Simulation summary

| Formula | Symmetry | Method | DOS within ~0.4 eV of EF [states/eV per atom] | Isotropic shear modulus μ (Hill approximation) [GPa] | VRH-averaged elastic modulus E [GPa] | Elastic stiffness coefficient c11 [GPa] | Elastic stiffness coefficient c12 [GPa] | Elastic stiffness coefficient c13 [GPa] |
|---|---|---|---|---|---|---|---|---|
| Bi1 Ga1 Ge2 Te5 | R3m | rVV10 | 0.399 | 6.25 | 17.59 | 52.23 | 31.64 | 21.81 |